Relaxed structures from a DFT study of Sn on Ga's site at the perfect screw dislocation in GaAs (F-43m)

They can include metastable forms and reference structures, such as a clean host or a free molecule. Learned potentials proposed many of the starting structures, and made any amorphous part.

The defect in the dipole's cell (As288Ga287Sn, charge +1), relaxed in r2SCAN:
576
Lattice="21.2493 -19.6576 2.0034 20.655 19.6576 -2.0062 0 0 16.0337" pbc="T T T"
Ga 30.107 10.234 -0.973
As 27.776 9.467 -0.755
Ga 13.839 6.886 -0.676
As 13.844 9.341 -0.745
As 25.464 6.187 -0.563
Ga 16.157 10.177 -0.595
Ga 23.123 10.263 -0.567
As 16.156 12.633 -0.558
Ga 25.431 13.558 -0.592
As 18.509 6.125 -0.505
Ga 20.818 6.967 -0.487
As 20.81 9.422 -0.528
As 23.115 12.719 -0.505
Ga 18.466 13.476 -0.471
Ga 18.536 3.674 -0.362
As 18.443 15.929 -0.323
Ga 20.743 16.784 -0.294
Ga 40.736 0.402 0.026
As 20.665 19.233 -0.03
Ga 5.791 0.48 0.112
Ga 30.04 0.591 0.314
As 25.575 -3.702 0.376
Ga 14.119 -2.955 0.38
As 5.689 2.92 0.386
Ga 35.987 3.61 0.429
Sn 28.029 -2.805 0.516
As 33.677 2.737 0.6
Ga 8.004 3.691 0.621
As 11.852 -3.883 0.692
As 8.009 6.158 0.735
As 30.412 -6.958 0.841
Ga 11.81 -6.298 0.772
Ga 31.289 6.96 0.904
As 10.337 9.395 0.986
As 31.292 9.415 0.982
As 9.46 -6.969 1.119
Ga 10.33 6.932 1.064
Ga 32.721 -6.153 1.206
As 28.941 6.262 1.219
Ga 12.668 10.168 1.212
As 32.709 -3.664 1.302
As 12.726 2.783 1.329
Ga 28.954 3.844 1.299
Ga 26.616 10.281 1.293
As 15.016 6.091 1.374
Ga 24.299 7.003 1.45
As 17.324 9.379 1.427
As 24.295 9.457 1.422
As 26.616 12.741 1.364
Ga 14.988 13.45 1.432
Ga 7.041 -2.769 1.528
Ga 15.028 3.633 1.519
As 21.989 6.159 1.525
Ga 17.33 6.923 1.476
Ga 19.637 10.218 1.477
As 19.626 12.673 1.528
Ga 21.936 13.515 1.524
As 4.74 -3.64 1.586
Ga 35.048 -2.92 1.587
As 26.658 2.931 1.586
As 10.711 -0.569 1.657
As 19.707 2.853 1.68
Ga 22.006 3.706 1.666
As 21.901 15.967 1.682
As 34.893 -0.478 1.905
Ga 12.943 0.368 1.916
Ga 26.583 0.476 1.931
As 17.499 -0.452 2.022
As 24.331 -0.39 1.98
Ga 2.287 0.437 2.005
Ga 19.788 0.408 1.968
Ga 37.224 0.378 2.006
As 6.958 -0.334 2.096
As 20.01 -16.807 2.292
Ga 22.313 -15.956 2.308
As 22.175 -3.694 2.291
Ga 17.564 -2.902 2.273
As 22.283 -13.502 2.445
As 19.917 -6.99 2.442
As 15.266 -3.752 2.402
Ga 24.461 -2.823 2.357
As 37.172 2.817 2.386
Ga 4.535 3.726 2.408
Ga 17.627 -12.744 2.491
Ga 24.595 -12.67 2.519
As 17.618 -10.286 2.542
As 24.588 -10.211 2.549
Ga 19.931 -9.447 2.493
Ga 15.278 -6.205 2.538
Ga 22.224 -6.149 2.45
As 15.311 -13.584 2.589
As 26.901 -6.92 2.616
Ga 10.61 -2.915 2.611
Ga 26.902 -9.381 2.683
As 29.321 -3.686 2.748
As 9.176 3.01 2.723
Ga 32.483 3.642 2.74
Ga 12.967 -9.475 2.759
As 12.969 -7.027 2.773
Ga 29.244 -6.172 2.802
As 32.478 6.105 2.834
Ga 30.036 0.614 2.918
Ga 30.112 10.25 3.039
Ga 9.076 0.605 3.068
As 11.523 6.105 3.137
As 33.925 -7.036 3.202
Ga 8.289 -6.1 3.188
Ga 11.524 3.637 3.23
As 30.131 3.016 3.255
Ga 13.841 6.915 3.336
Ga 27.779 7.017 3.278
As 13.832 9.377 3.269
As 27.783 9.469 3.271
As 8.314 -3.63 3.362
Ga 31.638 -2.892 3.389
Ga 16.153 10.189 3.413
Ga 23.12 10.255 3.442
Ga 25.427 13.549 3.409
As 18.502 6.114 3.503
As 25.464 6.198 3.451
Ga 20.812 6.96 3.519
As 20.807 9.414 3.479
As 16.146 12.646 3.451
As 23.113 12.709 3.501
Ga 18.458 13.484 3.54
As 36.227 -3.753 3.573
Ga 3.546 -2.834 3.649
As 16.215 2.811 3.583
Ga 18.524 3.659 3.648
Ga 25.478 3.749 3.575
Ga 38.529 -2.903 3.699
As 23.18 2.894 3.689
As 18.429 15.939 3.69
Ga 20.731 16.792 3.72
As 38.459 -0.453 3.948
As 27.914 -0.329 3.879
As 3.387 -0.396 3.992
As 20.953 -0.421 3.996
Ga 16.259 0.373 3.965
Ga 23.225 0.448 3.971
Ga 40.753 0.403 4.002
As 20.638 19.24 3.995
As 13.934 -0.484 4.067
Ga 5.654 0.437 4.076
Ga 33.915 0.381 4.059
As 23.482 -16.773 4.288
Ga 18.83 -15.998 4.328
As 18.727 -3.727 4.293
Ga 21.02 -2.869 4.268
As 31.679 -0.555 4.325
Ga 18.757 -6.181 4.441
As 25.683 -3.643 4.395
Ga 14.075 -2.927 4.387
As 5.71 2.905 4.396
As 18.802 -13.543 4.474
As 25.761 -13.478 4.53
Ga 21.114 -12.7 4.458
As 21.103 -10.242 4.499
Ga 23.417 -9.405 4.537
As 16.45 -7.022 4.528
As 23.405 -6.945 4.477
Ga 27.972 -2.753 4.5
Ga 35.991 3.637 4.455
Ga 14.148 -12.761 4.64
Ga 16.457 -9.477 4.564
Ga 25.717 -6.107 4.574
As 33.685 2.791 4.642
Ga 28.075 -12.663 4.701
As 14.145 -10.31 4.711
As 28.075 -10.209 4.71
As 11.742 -3.663 4.678
Ga 7.997 3.828 4.681
Ga 11.758 -6.147 4.773
As 7.988 6.251 4.759
Ga 30.404 -9.444 4.944
As 30.418 -6.986 4.872
Ga 31.283 6.941 4.905
As 10.341 9.405 4.999
As 31.288 9.401 4.984
As 9.451 -6.945 5.136
Ga 10.334 6.946 5.073
Ga 32.773 -6.307 5.203
As 28.962 6.166 5.238
As 32.827 -3.89 5.303
Ga 12.668 10.178 5.255
Ga 26.603 10.292 5.3
As 12.719 2.733 5.367
Ga 28.954 3.703 5.355
As 15.011 6.073 5.378
As 17.323 9.375 5.43
As 24.29 9.454 5.432
As 26.6 12.742 5.376
Ga 7.061 -2.812 5.501
Ga 15.025 3.608 5.535
As 21.983 6.16 5.533
Ga 17.326 6.917 5.483
Ga 24.292 7 5.462
Ga 19.637 10.217 5.483
As 19.631 12.674 5.531
Ga 14.986 13.445 5.456
Ga 21.943 13.52 5.528
As 4.747 -3.656 5.585
Ga 35.094 -2.952 5.6
As 26.639 2.929 5.588
Ga 9.04 0.552 5.673
As 19.705 2.853 5.684
Ga 22.005 3.709 5.669
As 21.914 15.975 5.682
As 35.147 -0.502 5.936
Ga 19.771 0.405 5.944
Ga 26.732 0.493 5.862
As 17.493 -0.46 5.968
As 6.832 -0.391 6.026
As 24.432 -0.377 5.983
Ga 37.39 0.38 6.02
Ga 12.848 0.327 6.13
Ga 2.279 0.438 6.051
As 20.01 -16.808 6.296
Ga 22.312 -15.962 6.311
As 22.201 -3.682 6.302
Ga 17.552 -2.907 6.268
Ga 24.498 -2.819 6.343
As 15.256 -3.762 6.383
As 37.2 2.813 6.388
Ga 4.532 3.726 6.39
As 22.287 -13.506 6.451
Ga 17.633 -12.733 6.503
Ga 24.597 -12.668 6.528
Ga 19.936 -9.439 6.504
As 19.924 -6.982 6.455
Ga 15.274 -6.215 6.533
Ga 22.233 -6.139 6.459
As 15.319 -13.565 6.611
As 17.623 -10.277 6.556
As 24.587 -10.212 6.556
As 26.897 -6.933 6.611
As 29.229 -3.656 6.6
Ga 12.961 -9.482 6.732
Ga 26.905 -9.394 6.684
As 12.958 -7.028 6.719
As 9.17 2.866 6.655
Ga 29.215 -6.118 6.789
Ga 10.608 -3.017 6.825
Ga 32.438 3.648 6.784
As 32.461 6.11 6.849
As 31.656 -0.588 6.911
Ga 30.106 10.234 7.044
As 10.695 -0.592 7.082
As 11.509 6.096 7.14
Ga 8.268 -6.107 7.21
Ga 31.57 -3.011 7.173
Ga 11.479 3.634 7.205
As 33.917 -7.026 7.275
As 30.126 2.878 7.336
Ga 13.839 6.886 7.341
Ga 27.771 7.023 7.251
As 13.845 9.34 7.273
As 27.775 9.468 7.262
As 8.271 -3.651 7.402
Ga 16.158 10.177 7.422
Ga 25.431 13.559 7.425
As 18.508 6.126 7.512
As 25.464 6.186 7.453
Ga 20.817 6.968 7.53
As 20.809 9.423 7.489
Ga 23.123 10.264 7.451
As 16.157 12.632 7.459
As 23.114 12.72 7.512
Ga 18.466 13.475 7.546
As 36.224 -3.76 7.613
Ga 3.563 -2.826 7.65
As 16.238 2.817 7.599
Ga 25.475 3.734 7.6
Ga 38.523 -2.906 7.724
As 23.171 2.893 7.692
Ga 18.535 3.674 7.655
As 18.446 15.929 7.694
Ga 20.745 16.784 7.723
Ga 33.814 0.335 7.859
Ga 23.218 0.444 7.936
As 38.455 -0.459 8.021
As 3.487 -0.383 8.004
As 20.926 -0.417 7.986
As 27.785 -0.385 7.956
Ga 16.422 0.382 7.968
Ga 40.737 0.403 8.043
As 20.665 19.233 7.988
As 14.184 -0.505 8.054
Ga 5.791 0.481 8.129
As 23.475 -16.769 8.3
Ga 18.843 -15.988 8.337
As 18.715 -3.72 8.296
Ga 21.012 -2.865 8.262
Ga 29.992 0.565 8.304
Ga 18.747 -6.176 8.447
As 25.695 -3.657 8.398
Ga 14.118 -2.955 8.397
As 5.689 2.921 8.402
Ga 35.986 3.611 8.447
As 18.81 -13.537 8.481
As 25.764 -13.475 8.54
Ga 21.12 -12.698 8.464
As 21.107 -10.243 8.506
Ga 23.419 -9.405 8.545
As 16.438 -7.015 8.537
As 23.407 -6.949 8.485
Ga 28.005 -2.805 8.487
Ga 16.447 -9.472 8.573
Ga 25.718 -6.112 8.573
As 33.677 2.737 8.618
Ga 8.004 3.691 8.637
Ga 14.134 -12.745 8.653
Ga 28.071 -12.637 8.744
As 14.125 -10.283 8.72
As 28.076 -10.186 8.733
As 11.851 -3.884 8.709
Ga 11.81 -6.298 8.789
As 8.009 6.158 8.751
Ga 30.409 -9.418 8.95
As 30.405 -6.95 8.858
Ga 31.288 6.959 8.921
As 10.338 9.395 8.998
As 31.292 9.415 8.998
As 9.459 -6.97 9.136
Ga 10.33 6.932 9.08
Ga 32.714 -6.149 9.22
As 28.941 6.259 9.233
Ga 12.668 10.17 9.228
As 32.703 -3.663 9.315
As 12.726 2.783 9.346
Ga 28.95 3.84 9.309
Ga 26.616 10.281 9.31
As 15.017 6.091 9.392
As 17.324 9.379 9.444
As 24.295 9.458 9.438
As 26.616 12.742 9.381
Ga 14.986 13.448 9.448
Ga 7.041 -2.769 9.545
Ga 15.028 3.633 9.537
As 21.988 6.16 9.541
Ga 17.33 6.923 9.493
Ga 24.299 7.004 9.464
Ga 19.637 10.218 9.494
As 19.626 12.673 9.546
Ga 21.936 13.515 9.541
As 4.74 -3.64 9.603
Ga 35.039 -2.923 9.604
As 26.66 2.916 9.591
As 10.711 -0.569 9.674
As 19.706 2.854 9.695
Ga 22.006 3.706 9.679
As 21.902 15.967 9.7
As 34.894 -0.48 9.922
Ga 12.943 0.367 9.933
Ga 26.595 0.453 9.894
As 17.498 -0.452 10.037
As 24.333 -0.392 9.991
Ga 2.287 0.438 10.021
Ga 19.787 0.408 9.981
Ga 37.223 0.377 10.023
As 6.958 -0.334 10.113
As 20.01 -16.806 10.309
Ga 22.313 -15.954 10.325
As 22.185 -3.692 10.299
Ga 17.562 -2.902 10.287
Ga 24.479 -2.831 10.324
As 15.264 -3.753 10.418
As 37.172 2.816 10.403
Ga 4.536 3.727 10.424
As 22.285 -13.5 10.462
Ga 17.627 -12.744 10.508
Ga 24.596 -12.666 10.535
Ga 19.932 -9.446 10.508
As 19.918 -6.989 10.458
Ga 22.225 -6.146 10.46
As 15.311 -13.583 10.606
As 17.619 -10.286 10.559
As 24.592 -10.206 10.564
As 26.908 -6.909 10.62
Ga 15.278 -6.206 10.555
As 29.275 -3.63 10.614
Ga 10.61 -2.915 10.628
Ga 26.904 -9.367 10.696
As 9.176 3.011 10.739
Ga 12.966 -9.476 10.775
As 12.968 -7.027 10.789
Ga 29.237 -6.103 10.8
Ga 32.481 3.642 10.756
Ga 30.038 0.614 10.907
As 32.478 6.105 10.85
Ga 9.076 0.605 11.084
Ga 30.112 10.25 11.055
As 33.923 -7.035 11.217
Ga 8.289 -6.1 11.205
Ga 11.524 3.637 11.246
As 11.523 6.105 11.153
As 30.13 3.014 11.265
Ga 27.78 7.014 11.293
As 13.832 9.378 11.285
As 27.783 9.468 11.287
As 8.314 -3.63 11.379
Ga 31.572 -2.906 11.376
Ga 13.84 6.916 11.353
Ga 16.153 10.189 11.43
Ga 25.427 13.549 11.426
As 18.502 6.114 11.52
As 25.465 6.197 11.463
Ga 20.813 6.96 11.536
As 20.807 9.414 11.496
Ga 23.121 10.255 11.459
As 16.146 12.646 11.467
As 23.113 12.709 11.518
As 36.23 -3.754 11.585
As 16.215 2.811 11.6
Ga 25.48 3.747 11.574
Ga 18.458 13.484 11.556
Ga 38.531 -2.904 11.714
Ga 3.547 -2.834 11.666
As 23.18 2.897 11.702
Ga 18.524 3.659 11.664
As 18.429 15.939 11.706
Ga 20.731 16.791 11.737
As 27.908 -0.319 11.871
As 38.459 -0.453 11.965
As 3.388 -0.396 12.009
As 20.95 -0.42 12.009
Ga 16.259 0.373 11.981
Ga 40.753 0.403 12.019
Ga 23.22 0.451 11.968
As 20.638 19.239 12.012
As 13.934 -0.483 12.084
Ga 5.655 0.437 12.093
Ga 33.905 0.374 12.071
As 23.483 -16.772 12.305
Ga 18.83 -15.999 12.345
As 18.727 -3.728 12.306
Ga 21.02 -2.869 12.268
As 31.667 -0.564 12.322
As 25.675 -3.646 12.391
Ga 14.075 -2.927 12.404
Ga 27.955 -2.748 12.397
As 5.71 2.905 12.412
As 18.802 -13.543 12.49
As 25.762 -13.476 12.545
Ga 21.114 -12.7 12.474
As 21.103 -10.243 12.515
As 16.45 -7.022 12.544
As 23.405 -6.946 12.489
Ga 18.757 -6.181 12.455
Ga 35.99 3.636 12.471
Ga 16.457 -9.477 12.58
Ga 23.417 -9.406 12.551
Ga 25.718 -6.108 12.574
Ga 14.148 -12.761 12.657
Ga 28.075 -12.661 12.717
As 14.146 -10.31 12.728
As 28.077 -10.207 12.722
As 11.743 -3.663 12.695
As 33.684 2.788 12.657
Ga 7.998 3.829 12.698
Ga 11.759 -6.147 12.789
As 7.988 6.252 12.775
As 30.419 -6.98 12.861
Ga 31.285 6.942 12.921
Ga 30.405 -9.437 12.951
As 10.341 9.407 13.01
As 31.288 9.401 13
Ga 10.334 6.947 13.087
As 9.451 -6.945 13.153
Ga 32.77 -6.303 13.218
As 32.823 -3.885 13.287
As 28.963 6.165 13.254
Ga 12.667 10.179 13.271
Ga 26.603 10.291 13.316
As 12.719 2.733 13.384
Ga 28.961 3.701 13.364
As 15.012 6.073 13.395
As 17.323 9.375 13.447
As 24.291 9.452 13.448
As 26.6 12.741 13.393
Ga 7.061 -2.812 13.518
As 21.984 6.16 13.55
Ga 17.326 6.917 13.5
Ga 24.293 6.997 13.476
Ga 19.637 10.217 13.5
As 19.631 12.674 13.548
Ga 14.986 13.446 13.472
Ga 21.943 13.519 13.545
As 4.747 -3.657 13.602
Ga 35.092 -2.952 13.606
As 26.637 2.946 13.6
Ga 15.026 3.608 13.552
Ga 9.04 0.553 13.69
As 19.706 2.854 13.701
Ga 22.006 3.709 13.683
As 21.914 15.975 13.699
Ga 26.707 0.512 13.817
As 35.143 -0.503 13.948
As 17.493 -0.46 13.985
As 6.833 -0.391 14.043
As 24.42 -0.367 13.993
Ga 19.771 0.406 13.959
Ga 37.387 0.379 14.035
Ga 12.849 0.327 14.148
Ga 2.279 0.437 14.067
As 20.01 -16.809 14.312
Ga 22.312 -15.962 14.327
As 22.185 -3.686 14.313
Ga 17.554 -2.907 14.283
Ga 24.469 -2.806 14.307
As 15.258 -3.762 14.399
As 37.199 2.812 14.404
Ga 4.532 3.725 14.406
As 22.287 -13.507 14.468
Ga 17.632 -12.734 14.519
Ga 24.598 -12.669 14.544
Ga 19.935 -9.441 14.52
As 19.923 -6.983 14.471
Ga 15.275 -6.215 14.549
Ga 22.232 -6.144 14.469
As 29.289 -3.69 14.502
As 15.318 -13.566 14.627
As 17.623 -10.277 14.573
As 24.587 -10.213 14.571
As 26.898 -6.937 14.619
Ga 12.961 -9.482 14.748
Ga 26.906 -9.401 14.698
As 12.959 -7.028 14.736
As 9.17 2.866 14.671
Ga 29.225 -6.155 14.797
Ga 10.609 -3.017 14.842
Ga 32.447 3.653 14.797
As 31.651 -0.585 14.915
As 32.463 6.113 14.866
As 10.696 -0.592 15.099
Ga 8.268 -6.107 15.226
Ga 31.612 -3.006 15.181
Ga 11.479 3.635 15.222
As 11.508 6.098 15.156
As 33.916 -7.023 15.288
Ga 27.772 7.022 15.267
As 8.272 -3.651 15.419
As 30.133 2.891 15.355
As 36.221 -3.759 15.625
As 16.239 2.817 15.616
Ga 25.473 3.736 15.619
Ga 38.521 -2.906 15.739
Ga 3.563 -2.827 15.667
As 23.171 2.894 15.71
Ga 33.814 0.334 15.873
As 38.453 -0.46 16.036
As 3.487 -0.383 16.021
As 20.926 -0.416 16.005
As 27.78 -0.251 15.971
Ga 16.424 0.382 15.985
Ga 23.214 0.448 15.955
As 14.185 -0.505 16.071
As 23.475 -16.77 16.317
As 18.715 -3.72 16.314
Ga 21.011 -2.863 16.282
Ga 18.842 -15.99 16.354
As 18.809 -13.539 16.497
Ga 21.118 -12.702 16.48
As 21.102 -10.247 16.523
As 23.394 -6.961 16.502
Ga 18.748 -6.176 16.464
As 25.764 -13.476 16.557
Ga 16.447 -9.471 16.59
Ga 23.414 -9.418 16.562
As 16.438 -7.014 16.554
Ga 25.714 -6.167 16.591
Ga 14.136 -12.743 16.669
As 14.126 -10.282 16.737
As 28.076 -10.188 16.75
Ga 28.071 -12.641 16.761
Ga 30.411 -9.429 16.966
